First-principles data

According to r2SCAN on r2SCAN+rVV10 geometries, a C atom (bonded to O and Mo, and to O of the surface) of intact adsorbed Mo(CO)6 on hydroxylated w-ZnO(0001) with a bridging OH coverage of 5.6 nm⁻² (surface concentration Γ = 0.92 nm⁻²) (remark: the slab has an unscreened polarization field; a bond of the surface opens) has a ground-state Bader charge of C of 1.28 e.
At the r2SCAN on r2SCAN+rVV10 geometries level, a C atom (bonded to 3 H and N; C-N 1.49 Å) of intact adsorbed HNMe2 on AlN(0001) with a 3:4 ratio of adsorbed F to top-layer Al (surface concentration Γ = 1.00 nm⁻²) (remark: the slab has an unscreened polarization field; a bond of the surface opens) shows a ground-state Bader charge of C of 0.27 e, a C Bader charge (core-hole state, incl. hole charge) of -0.82 e and a number of electrons gained by the adsorbate on core-hole formation from Bader analysis, which overestimates the charge transfer of 0.15.